Computed values

* ZrCl, neutral Zr vacancy in a sheet, 36-atom cell: SOGGA (remark: doubtful) work function φ 4.46 eV
* orthorhombic MgSc3Pt2 (No. 26), point defect Ti_{Sc} (site 1 of 3), sublattice concentration 1/12: GGA-PBEsol N(E) within ~0.4 eV of EF 0.803 states/eV per atom
* tetragonal YTi2Rh2 (No. 139), point defect H_{i}×, 25 atoms/cell: r²SCAN maximum host-atom displacement 0.040 Å
* tetragonal Ag2HgGeTe4(100) (No. 121), 15.8 Å slab: r²SCAN valence band maximum below the vacuum level 5.61 eV
* monoclinic Mo4Co4GeSi3 (No. 5), point defect As_{Si} (site 1 of 2), sublattice concentration 1/9: r²SCAN+SOC (remark: doubtful: it includes the strain energy of another functional's geometry) substitutional energy 2.19 eV
* tetragonal MgRuGa (No. 107): r²SCAN N(E) within ~0.2 eV of EF 0.425 states/eV per atom, mean Fermi velocity ⟨vF⟩ 4.606 10⁵ m/s
* trigonal BaBePH(11-20) (No. 156), 6.0 Å slab: rVV10+SOC surface formation energy 0.72 J/m2
* monoclinic Ti3Zr2C2N3 (No. 12): MACE-MPA-0 (machine-learned potential) Hill shear modulus 154.4 GPa, E_Hill 382.6 GPa, Poisson's ratio (Voigt–Reuss–Hill average) 0.239, isotropic aggregate VP 8.705 km/s, S-wave velocity of the polycrystalline material 5.101 km/s, Debye temperature ΘD from the average sound velocity 757.8 K
* monoclinic Ag2PdO2 (No. 12), point defect V_{O}×, 35 atoms/cell: r²SCAN calculated largest energy gap near the Fermi level 0.716 eV, calculated electronic gap between occupied and empty levels 0.716 eV
* CuInSn (P4/nmm), (100) surface, 9.0 Å film: r²SCAN calculated bandgap energy 0.00 eV
* B1 scandium monosulphide, point defect Nb_{Sc}, sublattice concentration 1/16: PET-OMat-S (machine-learned potential) substitutional energy 2.70 eV
* monoclinic YScHf2P4 (No. 10): TM N(E) within ~0.4 eV of EF 0.333 states/eV per atom
* monoclinic InGa2P3(100) (No. 5), 17.7 Å slab: HISS+SOC electron affinity 3.80 eV
* rhombohedral Ni3Cu2(10-11) (No. 166), 8.5 Å slab: GGA-PBEsol mean distance to the closest neighbouring atom 2.407 Å, film thickness measured between the outermost atomic centers 7.739 Å, minimum atomic pair distance r_min 2.361 Å
* tetragonal MnGaSn (No. 139): LDA magnetization M 0.64 μB per atom
* tetragonal Mn4FeNi5(101) (No. 123), 10.7 Å slab: GGA-PBEsol (remark: doubtful) spin polarization P close to the Fermi level -34.71 %